{"formula": "Fe2RuIrSr2Ge4", "sg": "No. 21", "xc": "BEEF-vdW", "computed band gap [eV]": 0.00}
{"formula": "AlRh2W", "sg": "No. 123", "xc": "DFT-PBEsol", "bulk modulus [GPa]": 263}